formula, space group, case, functional, remark, result, experiment
tetragonal carbon dioxide, P42/mnm, -, DFT-LDA, -, bulk modulus 26 GPa, "CO2 (I, Pa-3): bulk modulus = 6.1 GPa"
hexagonal HfScN, P-6m2, pressure: 10 GPa, PET-OMat-S (machine-learned potential), -, volume 14.6 Å³ per atom, -
monoclinic Al2InAs3, Cc, -, r2SCAN meta-GGA, -, volume 24.5 Å³ per atom, -
rhombohedral Ba2KO6I, R-3, uniaxially strained by +0.8% along [11-20], DFT (PBEsol), "doubtful: the cells may differ in a second way, such as a distortion that only some of them made, so their differences needn't come from the stated change", "hole mass (harmonic mean over directions) 2.017 m_e; energy relative to the unstrained cell -0.116 meV/atom; uniaxial stress, positive in tension 0.257 GPa", -